Simulation summary

## YGaTe3 [#36]
rev-vdW-DF2 results
enthalpy of formation: -0.83 eV atom⁻¹

## (110) Y2Pd4Zn3 surface [#64]
r2SCAN meta-GGA results
work function Φ: 3.78 eV

## CuAu8 [#139], neutral Vac_Cu, Cu-rich regime
r2SCAN meta-GGA results
formation energy E_f: 0.40 eV

## Ag4CdSi2S7 [Cc]
r2SCAN meta-GGA results
density: 4.49 g/cc
energy relative to competing phases: 5 meV per atom
cohesive energy of the solid: 3.57 eV atom⁻¹

## CoCr2Se4 [C2/m]
HSE06 hybrid DFT results
theoretical min. direct gap: 1.35 eV

## Nb5Se4 [#87]
r²SCAN+rVV10 results
enthalpy of formation: -0.82 eV atom⁻¹

## MgTaIr2 [#225]
r2SCAN meta-GGA results
enthalpy of formation: -0.62 eV atom⁻¹

## CdAsS3 [C2/m]
r²SCAN+rVV10 results
bulk modulus: 31 GPa

## (131) FeIr5 surface [#65]
r2SCAN meta-GGA results
E_surf: 2.43 J m-2

## (111) Co2AlB2 surface [#65]
r2SCAN meta-GGA results
NH3 adsorption energy ΔE_ads in the molecular state from r2SCAN: -0.96 eV

## La3BiO6 [#148], NM calculation
r²SCANh results
theoretical energy gap: 3.76 eV

## (100) Co2Sn13 surface [#2], NM calculation
r2SCAN meta-GGA results
E_surf: 0.48 J m-2